First-principles data

BaMoO3 [C2221] | r2SCAN+U shifted to the HSE06 gap | refractive index at 589 nm (along a): 2.25 | refractive index at 589 nm (along b): 2.21 | refractive index at 589 nm (along c): 2.72